Simulation summary

- clean monoclinic ZrO2(-111) surface, surface O atom (bonded to 2 Zr, and to O of the adsorbate; 0.1 Å above the adsorbate-free surface's top heavy atom) beside intact adsorbed O3, surface coverage 0.75 nm⁻²: r2SCAN on r2SCAN+rVV10 geometries (remark: less sure, as electrons probably drifted into a level that the hole pulls down) Bader atomic charge q(O) in the core-hole final state, hole charge counted -0.43 e
- m-hafnium oxide, nearest-neighbor Nb_Hf–In_Hf pair, charge 0, atom: O with 1 Nb at 1.88 Å, 1 Hf at 2.13 Å and 1 In at 2.31 Å, 1.9 Å from the defect: DFT-r2SCAN net Bader charge on O in the ground state -1.19 e, shift in the QTAIM atomic charge of O from its value in the defect-free crystal 0.10 e
- α-quartz SiO2(10-10) with 7.6 vicinal silanols per nm², surface O atom (bonded to H and Si, and to In of the adsorbate; donating an H bond to O; level with the adsorbate-free surface's top heavy atom) beside intact adsorbed InMe3, coverage 0.76 per nm²: r2SCAN on r2SCAN+rVV10 geometries O Bader charge (ground state) -1.51 e, Bader atomic charge q(O) in the core-hole final state, hole charge counted -0.90 e
- rutile germanium dioxide, Pt_Ge defect, in the q = 0 charge state: DFT-r2SCAN mean Bader charge on 6 O atoms at 2.0 Å from the defect centre -1.14 e, mean Bader charge on 2 Ge atoms at 2.9 Å from the defect centre 2.59 e, mean Bader charge on 4 O atoms at 3.3 Å from the defect centre -1.29 e, mean Bader charge on 3 Ge atoms at 3.4 Å from the defect centre 2.58 e